| Crystal | Symmetry | Case | Method | Remark | Result |
|---|---|---|---|---|---|
| Ba3SrFe2Se9 | P3m1 | at 1.5 GPa | SOGGA | not the ground state | density of states N(E) averaged over approximately E_F ± 0.4 eV 0.748 states/eV per atom; largest on-site spin moment 2.898 μ_B |
| P₄SO₆ | P2₁/c, #14 | under an applied pressure of 2 GPa | r2SCAN+D3(BJ) | - | calculated band gap 3.23 eV |
| Ca3Sc2HfO9 | P-3m1 | - | PBEsol | - | density of states N(E) averaged over approximately E_F ± 0.4 eV 0.718 states/eV per atom |
| MoKBr₆ | R3̄m, #166 | - | HSEsol | - | largest on-site spin moment 0.925 μ_B |
| RbZnBi | P4/nmm | - | PET-MAD-S 1.6 (machine-learned potential) | - | bulk modulus B 19 GPa |
| LaMnP2 | R-3m | - | SCAN+rVV10 | doubtful: it includes the strain energy of another functional's geometry | heat of formation -0.95 eV atom⁻¹ |
| Sr₂AsCl | R3̄m, #166 | - | HSE06 | - | calculated smallest direct gap 2.050 eV; harmonic average of the effective mass of holes over crystal directions 0.669 m0; VRH shear modulus G 17.24 GPa; isotropic Young's modulus in the Voigt–Reuss–Hill (VRH) scheme 43.25 GPa; c11 62.82 GPa; c12 20.01 GPa |
| Sc6IrCo5 | Cmmm | +3% uniaxial strain along [001] | HSE12s | - | calculated band gap 0.00 eV |